{"compound": "Si3C2Ge", "space_group": "C222, orthorhombic", "system": "point defect V_C^{0} (site 2 of 3), 24-atom cell", "method": "optB88-vdW", "density of electronic states g(E) within roughly 0.4 eV on either side of the Fermi level [states/eV per atom]": 0.095}
{"compound": "SrAs(11-20) surface", "space_group": "P-6m2, hexagonal", "system": "9.6 Å film", "method": "optB88-vdW", "calculated E_g [eV]": 0.00}